Simulation summary

amorphous InGaZnO4 of low density (5.53 g/cm³), O atom (bonded to 2 In and 1 Zn; 3.57 Å from the defect) at an O vacancy holding two H (charge +2; as one H on metal and a hydroxyl; the missing O was bonded to 1 In and 2 Ga; nearest metals Ga at 1.7 Å, In at 2.2 Å, Ga at 2.5 Å, Zn at 3.0 Å and Ga at 3.5 Å) / HSE06 on r2SCAN geometries (remark: such values missed their lab check; a learned potential made the glass) / ¹⁷O quadrupolar coupling constant C_Q: 6.04 MHz